First-principles data

Task: estimate the DFT (LDA) result for InTe (space group R3m) (-4.5% biaxial strain in the (0001) plane, other dimensions held).
Answer: strain energy 37.99 meV/atom and mean in-plane stress σ∥ (positive = tensile) -4.364 GPa

Q: What does DFT (r2SCAN) give for HW (space group P6_3/mmc)?
A: The density of states within about 0.4 eV of the Fermi energy is 0.349 states/eV per atom.

Q: What does HSE06+D3(BJ) give for C2Cl4S2 (space group P2_1/c) (at 3 GPa)?
A: The calculated lowest direct band-gap energy E_dir is 4.128 eV.

Task: estimate the DFT-PBEsol result for BrCl3PdTl2 (space group Amm2) (-1.6% uniaxial strain along [001]).
Answer: ε(0) 12.9

Task: estimate the vdW-DF-cx result for Al3AsP2 (space group I-4m2) (remark: doubtful).
Answer: electron band mass 0.33 m_e

Q: What does DFT (LDA) give for BrCaO6Rh (space group P312)?
A: The direction-averaged hole mass mh (harmonic mean) is 1.464 m_e.

Task: estimate the DFT (r2SCAN) result for AuZr (space group Pmma).
Answer: length of lattice vector a 4.943 Å, b-axis length 3.046 Å, lattice constant c 5.177 Å, volumetric mass density 12.28 g/cm^3 and ⟨dNN⟩ 2.932 Å

Q: What does hybrid DFT (HSE06) give for In2La3Zn (space group P4/mmm) (+1.5% biaxial strain in the (001) plane)?
A: The density of states within about 0.2 eV of the Fermi energy is 0.609 states/eV per atom, the strain energy is 2.897 meV/atom and the mean in-plane stress σ∥ (positive = tensile) is 0.953 GPa.

Q: What does MACE-MPA-0 (machine-learned potential) give for BeHg3S4 (space group I-42m) (remark: without LO-TO splitting)?
A: The highest phonon wavenumber at q = 0 (without LO–TO splitting) is 450 cm^-1.

Q: What does DFT (r2SCAN) give for NiAs-type STi (-0.8% biaxial strain in the (10-10) plane)?
A: The lattice constant c is 6.364 Å, the volumetric mass density is 4.510 g/cm^3, the ⟨dNN⟩ is 2.465 Å, the shortest S–neighbor distance in the first coordination shell is 2.465 Å, the maximum distance from S to its first-shell neighbors is 2.474 Å and the ε⊥ (normal to the (10-10) plane) is 0.851 %.
As measured, unstrained STi (NiAs type, P63/mmc) has a = 3.3, c = 6.44 Å (X-ray diffraction). As measured, unstrained STi (P63/mmc) has a density of 4.46 g/cm³.

Q: What does DFT-PBEsol give for Al3Ni2 (space group Immm) (+1% biaxial strain in the (100) plane)?
A: The cell volume per atom is 13.2 Å³/atom.

Q: What does DFT-PBEsol give for Ge3N8Si2Zr (space group R-3m)?
A: The ΔEf is -0.49 eV atom⁻¹.

Task: estimate the DFT-PBEsol result for Al5N6Sc (space group P3m1).
Answer: bulk modulus B 189 GPa

Q: What does DFT (r2SCAN) give for ordered In0.6Ga0.2Al0.2As (space group Cm)?
A: The direction-averaged hole mass mh (harmonic mean) is 0.102 m_e, the polycrystalline shear modulus in the Voigt-Reuss-Hill approximation is 34.68 GPa, the modulus of elasticity (Hill average) is 88.02 GPa, the VRH Poisson's ratio is 0.269, the Vickers hardness (empirical model) is 5.237 GPa and the longitudinal wave velocity of the polycrystalline aggregate is 4.595 km s⁻¹.

Q: What does rVV10 give for Se (space group P3221)?
A: The energy per atom referenced to the P3121 structure is 59.95 meV/atom.

Task: estimate the hybrid DFT (HSE06) result for GeHKO2 (space group Cmcm).
Answer: calculated lowest direct band-gap energy E_dir 5.001 eV